Calculated properties

Task: estimate the r2SCAN result for the (100) surface of LaIrRhSb2 in P4/nmm (4.6 Å film).
Answer: ⟨d$_{NN}$⟩ 2.575 Å, vertical distance between the film's topmost and bottommost nuclei 3.396 Å and minimum distance between any two atoms 2.557 Å